DFT results

vdW-DF-C09 run on BiAsSe3 in #160, free-standing 2D crystal, 1L finished: conduction band minimum below the vacuum level = 4.91 eV
PBEsol run on Mo2WTa in #123 finished: bulk modulus K = 274 GPa
PBEsol run on Ni3Pd2PtFe4 in #99, substitutional Co impurity at the Fe site (site 4 of 4), 25% Co doping finished: a = 2.599 angstrom, cell parameter along the c axis = 17.94 angstrom, doped-site bond distance d_avg, averaged over the 12 nearest neighbours = 2.495 angstrom, relative variation of the volume per atom = -0.718 %
r²SCAN+rVV10 run on Sn4Ge4Se5Te3 in #6, free-standing 2D crystal, 1L (remark: doubtful: the cells may differ in a second way, such as a distortion that only some of them made, so their differences needn't come from the stated change) finished: computed minimum direct band gap = 0.680 eV
HSE06 run on Sn2Ge3Se4Te in Cm, (010) surface, 4.1 Å film finished: computed band-gap energy = 1.53 eV
HSE06 run on Ga3In2As4Sb in #44 finished: a = 4.194 angstrom, b-axis length = 21.00 angstrom, cell parameter along the c axis = 5.945 angstrom, density = 5.455 g/cm^3, mean nearest-neighbour distance = 2.508 angstrom, mean Ga–neighbor distance (4 nearest neighbors) = 2.536 angstrom
PBEsol run on RhMnBaP2 in #119, (100) surface plane, 3.9 Å slab finished: total magnetic moment per atom = 0.65 μB/atom
SevenNet-l3i5 (machine-learned potential) run on NbTaSr2O6 in #225 finished: volume = 13.6 Å³ per atom
PBEsol run on Cd2SrGe2 in #139, substitutional Ga impurity at the Ge site, 1 out of 10 finished: density of electronic states g(E) within roughly 0.4 eV on either side of the Fermi level = 0.341 states/eV per atom
PET-OMAD-S (machine-learned potential) run on ZnYMg in #189, (10-10) surface plane, 12.9 Å slab finished: surface energy = 1.16 J m-2
PBEsol run on AuCo4Ti in #216, substitutional Pt impurity at the Au site, 1 out of 4 (remark: doubtful: two programs disagree under PBEsol) finished: total spin magnetic moment of the cell = 18.89 Bohr magnetons
HSE06 run on Mo3VTa2 in #123, (101) surface plane, 9.0 Å slab finished: density of electronic states g(E) within roughly 0.2 eV on either side of the Fermi level = 0.640 states/eV per atom
HSE06 run on NiCo in #164, (10-11) surface plane, 6.2 Å slab (remark: doubtful: the cells may be in different spin or electronic states, so their differences needn't come from the stated change) finished: density of electronic states g(E) within roughly 0.2 eV on either side of the Fermi level = 0.263 states/eV per atom, spin polarization around the Fermi energy = -17.42 %, largest atomic spin magnetic moment = 2.123 Bohr magnetons
HSE06 run on InCdPSe in #160, (11-20) surface plane, 6.3 Å slab finished: computed minimum direct band gap = 1.962 eV
TM run on Rh3Ir2 in #11, (010) surface plane, 5.7 Å slab (remark: doubtful) finished: density of electronic states g(E) within roughly 0.2 eV on either side of the Fermi level = 1.510 states/eV per atom
SevenNet-0 (machine-learned potential) run on NaBGeO4 in I-4, (100) surface, 12.1 Å film finished: surface energy = 1.27 J m-2
HSE06 run on CsScCdBr6 in P312, (11-20) surface, 10.5 Å film (remark: doubtful: it includes the strain energy of another functional's geometry) finished: surface energy = 0.13 J m-2
PBEsol run on Ni3AuO in Pm-3m, neutral Ni-on-Au antisite, 35-atom cell finished: density of electronic states g(E) within roughly 0.4 eV on either side of the Fermi level = 1.364 states/eV per atom, spin polarization around the Fermi energy = -22.82 %, total spin magnetic moment of the cell = 3.77 Bohr magnetons, largest atomic spin magnetic moment = 0.739 Bohr magnetons
PBEsol run on Al2Np in #227, substitutional Sr impurity at the Np site, 25% Sr doping finished: density of electronic states g(E) within roughly 0.4 eV on either side of the Fermi level = 1.664 states/eV per atom, spin polarization around the Fermi energy = 67.98 %, total spin magnetic moment of the cell = 12.75 Bohr magnetons, largest atomic spin magnetic moment = 3.725 Bohr magnetons
r2SCAN run on Pd6BaSi4 in #187 finished: a = 7.108 angstrom, cell parameter along the c axis = 4.083 angstrom
SCAN run on thortveitite (scandium pyrosilicate) in #12, neutral Sc vacancy, 33-atom supercell finished: total spin magnetic moment of the cell = 3 Bohr magnetons, largest atomic spin magnetic moment = 0.582 Bohr magnetons
PBEsol run on Sn6GaBa2 in #225, (110) surface plane, 10.8 Å slab (remark: doubtful: the cell's symmetry or starting geometry may have kept it from a lower structure) finished: workfunction = 3.61 eV
r²SCAN+SOC run on AuCd-type PtNb, (100) surface plane, 11.5 Å slab finished: density of electronic states g(E) within roughly 0.2 eV on either side of the Fermi level = 0.915 states/eV per atom
HSE06 run on RuCr8 in #139, (110) surface plane, 12.1 Å slab finished: computed band-gap energy = 0.00 eV